Simulation summary

the aqueous oxidation of the In-P bond of In(OH)2(H2O)-PH2 (a cluster model of InP) by H2O2, 2 further explicit waters, etchant at 1 mol/L, multistep oxidation; ωB97M-V/SMD//B3LYP-D4 (remark: this method missed its lab check; includes the metal's uptake of water; the metal may hold too few waters); electronic energy of the fourth intermediate relative to the separated reactants (with the bond whole and a new group other than water on the metal after the oxidant has split): -378.3 kJ/mol; electronic energy of the fifth transition state relative to the separated reactants (2 H transfers): -343.2 kJ/mol; electronic energy of the fifth intermediate relative to the separated reactants (with the bond whole and a new group other than water on the metal after the oxidant has split): -383.1 kJ/mol; electronic energy of the sixth transition state relative to the separated reactants (In-P breaks and H transfer): -338.4 kJ/mol; electronic energy of the product complex relative to the separated reactants: -491.8 kJ/mol